DFT results

## H2O2 adsorbed on bare bixbyite Y2O3(111), coverage 0.52 per nm², intact
r²SCAN+rVV10 results
remark: at best metastable, as a reacted form is lower in r2SCAN+rVV10
shortest bond from adsorbate O to surface Y: 2.42 angstrom
shortest O-H···O hydrogen bond length, from the adsorbate's H to the acceptor: 1.64 angstrom
largest change in O-H bond length on adsorption: 0.048 angstrom
largest O-O bond length change upon adsorption: 0.006 angstrom